Calculated properties

We ran DD-RSH-CAM on the fluorine interstitial (F<sub>i</sub>) in ferroelectric orthorhombic zirconium(IV) oxide (remark: the guest may have taken a host atom's site) and found that its shortest F–Zr bond length, q = +1 is 2.13 Å.